Calculated properties

Task: estimate the r2SCAN meta-GGA result for ScHfNi [Pnma].
Answer: D(E) averaged from about 0.4 eV below to about 0.4 eV above E_F 0.662 states/eV per atom

Task: estimate the r2SCAN+rVV10 result for CaNi2In2 [P-1].
Answer: D(E) averaged from about 0.4 eV below to about 0.4 eV above E_F 0.622 states/eV per atom

Task: estimate the DFT-LDA result for silver on the ruthenium site (AgRu) in RhRuCaC2 [I-4m2, #119] (site fraction 1/5).
Answer: D(E) averaged from about 0.4 eV below to about 0.4 eV above E_F 0.311 states/eV per atom

Q: What does r2SCAN meta-GGA give for ZrSc17As6P9S3 [P1]?
A: The D(E) averaged from about 0.4 eV below to about 0.4 eV above E_F is 0.230 states/eV per atom.

Q: What does r2SCAN meta-GGA give for a neutral missing selenium atom (VSe) in GaNb4Te6Se2 [Imm2, #44] (26-atom simulation cell) (remark: doubtful: the average over energy may be far from the value at the Fermi level itself, and can even change the other way)?
A: The D(E) averaged from about 0.4 eV below to about 0.4 eV above E_F is 0.409 states/eV per atom.

Task: estimate the DFT (PBEsol) result for ZnCu3Ca2 [Fmmm, #69].
Answer: D(E) averaged from about 0.4 eV below to about 0.4 eV above E_F 0.462 states/eV per atom

Q: What does r2SCAN meta-GGA give for Ta7Nb7V7C13P [R3]?
A: The D(E) averaged from about 0.4 eV below to about 0.4 eV above E_F is 0.456 states/eV per atom.

Q: What does r2SCAN meta-GGA give for CuIrHfSc [F-43m, #216]?
A: The D(E) averaged from about 0.4 eV below to about 0.4 eV above E_F is 0.609 states/eV per atom.

Task: estimate the DFT (PBEsol) result for a neutral missing rhodium atom (VRh) in RhNb4 [R-3m, #166] (35-atom simulation cell).
Answer: D(E) averaged from about 0.4 eV below to about 0.4 eV above E_F 0.934 states/eV per atom

Q: What does r2SCAN+D3(BJ) give for MoWSnSeS5 [Cm, #8]?
A: The D(E) averaged from about 0.4 eV below to about 0.4 eV above E_F is 0.186 states/eV per atom and the alloy formation enthalpy from the Cm parent compounds SnWMoS6 and SnWMoSe6 is 1.235 meV per atom.

Task: estimate the DFT (PBEsol) result for a neutral missing chromium atom (VCr) (8-fold site) in RhCr8 [I4/mmm, #139] (27-atom simulation cell).
Answer: D(E) averaged from about 0.4 eV below to about 0.4 eV above E_F 1.026 states/eV per atom

Q: What does OFR2 give for Sn2GaMg9 [P4/mmm, #123]?
A: The D(E) averaged from about 0.4 eV below to about 0.4 eV above E_F is 0.381 states/eV per atom.